Simulation summary

1. Hg5Se4Te [P3m1], -1.5% uniaxial strain along [0001]: HSE03 theoretical band-gap energy 0.00 eV
2. Cs2Rb2Cu2PAs [Pm]: HSE06 theoretical band-gap energy 1.62 eV
3. Al2Hf2Ni3Pd [P3m1]: vdW-DF2 theoretical band-gap energy 0.00 eV
4. FeGaO3 [P6_3/mmc], UUDD spin arrangement: HSE06 theoretical band-gap energy 3.16 eV [observed: FeGaO3 (Pna21): band gap 2.3 eV (approximate value)]
5. KRbU2O6 [Fm-3m], +2% uniaxial strain along [111]: LDA+U theoretical band-gap energy 2.85 eV
6. Cs2HfF4Br2 [C2/m]: DD-RSH-CAM theoretical band-gap energy 8.51 eV
7. In2Te [Cmcm], at 4 GPa: r²SCAN+D3(BJ) theoretical band-gap energy 0.00 eV
8. Al2Ga5Sb7 [I-4m2], uniaxial strain ε = +2.4% along [001]: LAK theoretical band-gap energy 0.86 eV